First-principles data

Task: estimate the DFT (r2SCAN) result for rhombohedral CrCo$_{2}$Te$_{6}$ [R3, No. 146].
Answer: formation energy from the elements -0.1 eV atom⁻¹